Simulation summary

Within r²SCAN, HfGe2(001) surface (space group Cmcm) (outermost layer HfGe2, subsurface HfGe2) is found to have a surface relaxation Δz of the outer Hf atoms (relative to the slab center, outward positive) of -0.17 Å and a surface relaxation Δz of the outer Ge atoms (relative to the slab center, outward positive) of 0.08 Å.
Within HSE, the Si vacancy complexed with a Hf-on-Si substitution in β-Si3N4 (remark: Hf_Si–v_Si(-4) may not be converged; Hf_Si–v_Si can rearrange into a lower defect; shallow levels aren't counted) is found to have a lowest stable net charge of -4 e.
Ba3CaNb2O9(10-10) surface (space group P-3m1) (outermost layer a half layer of BaCaO, subsurface 2 O, from the bulk band edges) was studied in r²SCAN, where its E_vac − E_VBM equals 4.27 eV.
Within r²SCAN+rVV10, chalcopyrite MgSnAs2 (space group I-42d) is found to have a calculated minimum vertical gap between the valence and conduction bands of 1.01 eV and a calculated E_g^SOC of 0.94 eV.